* Na2AuTeI6 (P1): r2SCAN+rVV10 hole mass 25° off the (010) normal 0.29 mₑ, effective mass of holes in a direction inclined at 17° to [1$\bar{1}$$\bar{1}$] 0.73 mₑ, effective mass of holes at 21° to the a-axis 1.4 mₑ
* CdHfBr6 (P-31c): r2SCAN+rVV10 m$_h$* (ab plane) 2.9 mₑ, hole effective mass along the c axis 4.9 mₑ
* monoclinic MnPtPaO6 (C2/c, No. 15): r²SCAN b-axis hole mass m$_h$,b 1.2 mₑ, hole eff. mass (11° from c) 1.4 mₑ, m$_h$ at 11° to the (100) plane normal 3.1 mₑ
* (NH$_4$)$_2$VO(P$_2$O$_7$) (P4bm, #100): r2SCAN+U+rVV10 m$_h$* (ab plane) 4.0 mₑ
* Ca$_2$Ta$_2$O$_7$ (Cmc2$_1$, #36): r²SCAN m$_h$* (∥ a) 1.2 mₑ, hole effective mass along the c axis 5.7 mₑ
* HgTiCl$_3$ (P$\bar{1}$, #2): r2SCAN+U+rVV10 hole mass 14° off the (010) normal 0.38 mₑ, effective mass of holes at 7° to the a-axis 0.42 mₑ
* CdGa$_4$P$_4$S (R3m, #160): r²SCAN m$_h$* (ab plane) 0.41 mₑ, hole effective mass along the c axis 4.3 mₑ
* C10H18MnN4O10 (C2/m): r2SCAN+U+rVV10 hole effective mass along the c axis 7.3 mₑ
* tetragonal Ru$_2$Si$_3$: r²SCAN m$_h$* (ab plane) 0.74 mₑ, hole effective mass along the c axis 0.22 mₑ; vs experiment: Ru2Si3 (orthorhombic, Pbcn): hole mass 7.5 m_e (Hall mobility and Seebeck)
* CdBeSe$_2$ (P$\bar{4}$m2, #115): r²SCAN m$_h$* (ab plane) 0.60 mₑ, hole effective mass along the c axis 0.75 mₑ
* KNaHfF$_6$ (P$\bar{3}$1c, #163): r²SCAN m$_h$* (ab plane) 48 mₑ
* C$_{14}$H$_{24}$Si$_2$ (C2/m, #12): r2SCAN+rVV10 hole effective mass along the c axis 1.4 mₑ, m$_h$* (⊥ bc plane) 8.5 mₑ